Computed values

We ran PBEsol on Ti2Nb2WRu3 (P4mm, No. 99) (P4mm ordered phase, 17% dissimilar pairs) and found that its average volume per atom is 15 A^3/atom.
When Pt2GeSn (Fdd2, No. 43) is calculated with HSE12 (remark: doubtful: it includes the strain energy of another functional's geometry), the relative energy E_rel (reference: Pmmn ordering) is 9.504 meV/atom.
We ran MACE-MPA-0+D3(BJ) (machine-learned potential) on Ba2Ca2Zn2AsPBi2 (Cm, No. 8) and found that its modulus of rigidity (Hill average) is 24.87 GPa, its E_VRH is 62.71 GPa, its Poisson's ratio ν_H in the Hill approximation is 0.261, its longitudinal sound speed in the polycrystalline material is 3.615 km s⁻¹, its transverse elastic wave velocity in the polycrystal is 2.056 km s⁻¹ and its elastic-constant Debye temperature T_D is 222.8 K.
When C20H18 (C2, No. 5) is calculated with r2SCAN+D4, the calculated electronic band gap is 3.1 eV.
We ran LDA on Ta2GaCl6 (C2/m, No. 12) (-0.5% (001) biaxial strain) and found that its DOS within ~0.2 eV of E_F is 0.186 states/eV per atom.
When CTe2 (Cmce, No. 64) (under 6 GPa) is calculated with HSE06+D3(BJ), the average volume per atom is 20 A^3/atom.
We ran AM05 on CuGeF4 (C2/c, No. 15) (under 6 GPa) and found that its largest atomic spin magnetic moment is 0.635 μB.
We ran HSE06 on CsVCl6 (C2/m, No. 12) and found that its shortest interatomic distance involving V is 2.224 Å.